Calculated properties

According to r2SCAN+rVV10, the reaction P-O + HCl → P-Cl + H-O of one molecule with one P-O bond in BPSG oxide with atomic ratios B/Si = 3/14 and P/Si = 2/14 (simulation cell Si₂₈B₆P₄O₇₅) (at one 1.56 Å bond picked for a low transition state, with the attacked P bonded to 4 O, and the leaving O to 1 P and 1 Si at an angle of 134° to the bond, with the molecule beside it, before it reacts) (remark: the glass is a bond-switching model) has a distance between the attacked P and the leaving O of 1.55 Å, a distance from the molecule-derived Cl to the attacked P site of 3.45 Å, a distance between the Cl of the molecule and the transferred H of 1.34 Å and an interatomic distance between the departing O and the migrating H of 3.30 Å.